[r2SCAN+rVV10 on rev-vdW-DF2 geometries] clean cobalt (0001) surface, ordered monolayer of the amine C4H11N (R-NH2 → RNH2*, R = butyl), 4.76 molecules per nm², 1 per cell (remark: not checked against measurements; uncertain by about 0.2 μB): change in spin moment of the ferromagnetic slab upon adsorption = 0.0 μB per molecule